Simulation summary

r2SCAN+rVV10 shifted to the HSE06 gap gives cubic Fr2NaCmBr6 (Fm-3m) a n∞ of 1.75, a high-frequency dielectric constant ε∞ of 3.06, an index of refraction n for 589 nm light of 1.78, an Abbe coefficient of 40, a direct absorption edge (α = 1 μm⁻¹) of 5.48 eV and a theoretical absorption onset energy minus bandgap of 0.14 eV.
r2SCAN shifted to the HSE06 gap gives orthorhombic Dy2SrS4 (Pnma) a n∞ of 2.34, a high-frequency dielectric constant ε∞ of 5.47, an index of refraction n for 589 nm light of 2.46, a long-wavelength refractive-index anisotropy of 0.053, a birefringence Δn at 589 nm of 0.065 and a direct absorption edge (α = 1 μm⁻¹) of 3.44 eV.